Crystal & Space group & Functional & Result \\
\hline
Y$_3$AlVS$_7$ & No. 173 & r²SCAN & mean Bader basin volume (Y) 14.6 Å³; mean Bader basin volume (Al) 4.9 Å³; mean Bader basin volume (V) 10.4 Å³; mean Bader basin volume (S) 26.9 Å³ \\
Co$_3$Ni$_{12}$Ir & No. 123 & r²SCAN & mean Bader basin volume (Co) 10.4 Å³; mean Bader basin volume (Ni) 10.6 Å³; mean Bader basin volume (Ir) 16.1 Å³ \\
antimony trichloride & No. 62 & r2SCAN+rVV10 & mean Bader basin volume (Sb) 21.8 Å³; mean Bader basin volume (Cl) 30.2 Å³ \\
SrPd$_3$ & No. 166 & r²SCAN & mean Bader basin volume (Sr) 17.7 Å³; mean Bader basin volume (Pd) 19.9 Å³ \\
Tb$_5$Si$_3$B & No. 193 & r²SCAN & mean Bader basin volume (Tb) 18.2 Å³; mean Bader basin volume (Si) 31.4 Å³; mean Bader basin volume (B) 18.5 Å³ \\
Ba$_{12}$RhAu$_5$ & No. 12 & r2SCAN+rVV10 & mean Bader basin volume (Ba) 47.6 Å³; mean Bader basin volume (Rh) 42.4 Å³; mean Bader basin volume (Au) 47.9 Å³ \\
Ba$_3$Bi$_2$RuO$_9$ & No. 165 & r²SCAN & mean Bader basin volume (Ba) 23.3 Å³; mean Bader basin volume (Bi) 15.2 Å³; mean Bader basin volume (Ru) 10.0 Å³; mean Bader basin volume (O) 13.9 Å³ \\
Sr$_2$SnTe$_2$S$_2$ & No. 11 & r2SCAN+rVV10 & mean Bader basin volume (Sr) 20.1 Å³; mean Bader basin volume (Sn) 20.1 Å³; mean Bader basin volume (Te) 44.8 Å³; mean Bader basin volume (S) 30.7 Å³ \\
Pm$_2$UO$_6$ & No. 71 & r²SCAN & mean Bader basin volume (Pm) 15.1 Å³; mean Bader basin volume (U) 13.9 Å³; mean Bader basin volume (O) 12.7 Å³ \\
K$_2$SmBiSe$_4$ & No. 10 & r2SCAN+rVV10 & mean Bader basin volume (K) 21.4 Å³; mean Bader basin volume (Sm) 18.8 Å³; mean Bader basin volume (Bi) 23.8 Å³; mean Bader basin volume (Se) 38.3 Å³ \\
TaW$_2$ & No. 164 & r²SCAN & mean Bader basin volume (Ta) 14.5 Å³; mean Bader basin volume (W) 17.4 Å³ \\
Ta4FeGe3 & I4/mcm & r²SCAN & mean Bader basin volume (Ta) 15.4 Å³; mean Bader basin volume (Fe) 12.4 Å³; mean Bader basin volume (Ge) 17.2 Å³ \\